Simulation summary

Sb2Te3, recoiling Sb atom, tetradymite structure, bonded to 6 Te, 140-atom cell at 0 K, at r2SCAN+rVV10's lattice, kicked along [-1 0.13 0.87 0.07], 18° from pointing at a bonded neighbour, on a line that passes 0.9 Å from the Te atom 2.8 Å ahead by r2SCAN molecular dynamics => maximum displacement of the primary knock-on atom after a recoil of 6.91 eV 1.29 Å, maximum displacement of the primary knock-on atom after a recoil of 9.95 eV 1.68 Å, maximum displacement of the primary knock-on atom after a recoil of 11.9 eV 2.01 Å, maximum displacement of the primary knock-on atom after a recoil of 14.3 eV 2.77 Å, maximum displacement of the primary knock-on atom after a recoil of 17.2 eV 3.14 Å, maximum displacement of the primary knock-on atom after a recoil of 20.6 eV 3.34 Å
MoS$_{2}$, PKA on the S sublattice, 2H polytype, bonded to 3 Mo, 150-atom cell at 0 K, at r2SCAN+rVV10's lattice, kicked along [-0.18 -0.82 1 0.12], 50° from pointing at a bonded neighbour, on a line that passes 0.8 Å from the Mo atom 3.9 Å ahead by r2SCAN molecular dynamics => maximum displacement of the primary knock-on atom after a recoil of 6.91 eV 1.27 Å, maximum displacement of the primary knock-on atom after a recoil of 9.95 eV 1.91 Å, maximum displacement of the primary knock-on atom after a recoil of 11.9 eV 2.44 Å, maximum displacement of the primary knock-on atom after a recoil of 14.3 eV 2.79 Å, maximum displacement of the primary knock-on atom after a recoil of 17.2 eV 3.14 Å, maximum displacement of the primary knock-on atom after a recoil of 20.6 eV 4.13 Å